DFT results

* 4H-SiC, Sc–Si defect pair (Sc_Si–Si_C), 4H polytype, charge 0, spin 1/2, on the quasi-cubic site of C and the quasi-cubic site of Si, about C3v symmetry, nucleus: C with 4 Si at 1.86 to 1.89 Å, 3.18 Å from the atom with the most spin, mean of 6 alike: PBEsol on HSE06 geometries ¹³C Fermi contact term a -0.94 MHz, dipolar part of the ¹³C hyperfine interaction, (A∥ − A_iso)/2 -0.24 MHz, spin density integrated over the atom's Voronoi cell 0.001 electrons